Task: estimate the PBEsol on HSE06 geometries result for Li on Al's site next to Sc on Al's site in wurtzite AlN [P63mc] (charge +1, spin 3/2, about Cs symmetry, nucleus: Al with 4 N at 1.87 to 1.89 Å, 5.1 Å from the atom with the most spin, mean of 2 alike) (remark: the isotropic part lacks core polarization).
Answer: isotropic component of the aluminum-27 hyperfine interaction -7.48 MHz and ²⁷Al dipolar hyperfine coupling b (A∥ = a_iso + 2b) 0.35 MHz

Q: What does r²SCAN on HSE06 geometries give for Ir_Al in corundum (Al2O3) (charge +3, spin 3/2, about C3 symmetry, nucleus: Al with 6 O at 1.78 to 2.15 Å, 2.79 Å from the atom with the most spin) (remark: the isotropic part lacks core polarization)?
A: The isotropic component of the aluminum-27 hyperfine interaction is -0.71 MHz and the ²⁷Al dipolar hyperfine coupling b (A∥ = a_iso + 2b) is 0.70 MHz.